{"formula": "GeSb₂Se₂Te₂", "case": "two-dimensional crystal", "xc": "DFT (PBE)", "remark": "doubtful", "E_vac − E_VBM [eV]": 5.78}
{"formula": "GaGeTe", "case": "two-dimensional crystal", "xc": "DFT (PBE)", "E_vac − E_VBM [eV]": 5.02}
{"formula": "SnSSe", "case": "two-dimensional crystal, +0.75% in-plane uniaxial strain perpendicular to the shortest lattice vector", "xc": "DFT-LDA", "E_vac − E_VBM [eV]": 6.34}
{"formula": "MoW3Se8", "case": "sheet", "xc": "HSE06@PBE", "E_vac − E_VBM [eV]": 5.31}
{"formula": "Pb₂Cd₃SiCl₁₈", "case": "two-dimensional crystal, in the unit cell of Zn₃Pb₂SiCl₁₈", "xc": "HSE06@PBE", "E_vac − E_VBM [eV]": 8.59}
{"formula": "PtS₂", "case": "two-dimensional crystal, under an in-plane biaxial strain of +4.8%", "xc": "DFT-LDA", "E_vac − E_VBM [eV]": 6.38}
{"formula": "HfSeTe", "case": "two-dimensional crystal", "xc": "DFT (PBE)", "E_vac − E_VBM [eV]": 4.87}
{"formula": "GaInTe₂", "case": "two-dimensional crystal", "xc": "r2SCAN+SOC", "remark": "doubtful", "E_vac − E_VBM [eV]": 5.31}
{"formula": "GaTlS₂", "case": "two-dimensional crystal, in the unit cell of TlGaSe₂", "xc": "DFT (PBE)", "remark": "doubtful", "E_vac − E_VBM [eV]": 5.80}
{"formula": "HgSnSeTe", "case": "two-dimensional crystal, under an in-plane biaxial strain of +0.75%", "xc": "DFT-LDA", "remark": "doubtful", "E_vac − E_VBM [eV]": 4.78}
{"formula": "Bi₂Te₃", "case": "two-dimensional crystal, under an in-plane biaxial strain of -1%", "xc": "HSE06@PBE", "E_vac − E_VBM [eV]": 5.63}
{"formula": "W₂Se₃Te", "case": "two-dimensional crystal, +2.25% in-plane uniaxial strain perpendicular to the shortest lattice vector", "xc": "PBE0@PBE", "remark": "doubtful", "E_vac − E_VBM [eV]": 5.74}
{"formula": "Pb4SSeTe2", "case": "sheet", "xc": "DFT-LDA", "remark": "doubtful", "E_vac − E_VBM [eV]": 4.81}
{"formula": "ZrPtS2Se2", "case": "sheet, +1.5% uniaxial strain along a shortest lattice vector", "xc": "MS2", "remark": "doubtful", "E_vac − E_VBM [eV]": 6.07}
{"formula": "BN", "case": "two-dimensional crystal", "xc": "DFT (PBE)", "E_vac − E_VBM [eV]": 5.82}
{"formula": "MoSeTe", "case": "two-dimensional crystal", "xc": "HSE06 hybrid DFT", "remark": "doubtful", "E_vac − E_VBM [eV]": 5.13}
{"formula": "GaSe", "case": "two-dimensional crystal, under an in-plane biaxial strain of +0.75%", "xc": "PBE0@PBE", "E_vac − E_VBM [eV]": 6.57}
{"formula": "CrPS4", "case": "sheet", "xc": "HSE06 hybrid DFT", "E_vac − E_VBM [eV]": 6.59}
{"formula": "Ge₄SSeTe₂", "case": "two-dimensional crystal, under an in-plane biaxial strain of +1%", "xc": "rev-vdW-DF2", "E_vac − E_VBM [eV]": 4.57}
{"formula": "GaTe", "case": "two-dimensional crystal", "xc": "PBE+D3(BJ)", "E_vac − E_VBM [eV]": 5.30}
{"formula": "CdI₂", "case": "two-dimensional crystal", "xc": "PBE+D3(BJ)", "E_vac − E_VBM [eV]": 6.28}
{"formula": "WSeS", "case": "two-dimensional crystal, εxx = +2.25%, other strain components zero, x ∥ shortest lattice vector", "xc": "LAK", "remark": "doubtful", "E_vac − E_VBM [eV]": 5.43}
{"formula": "InBi₂SbTe₆", "case": "two-dimensional crystal, under an in-plane biaxial strain of +0.5%", "xc": "HSE03", "remark": "doubtful", "E_vac − E_VBM [eV]": 5.52}
{"formula": "SnGeSe₄", "case": "two-dimensional crystal, under an in-plane biaxial strain of -2.4%", "xc": "DFT (PBE)", "E_vac − E_VBM [eV]": 5.56}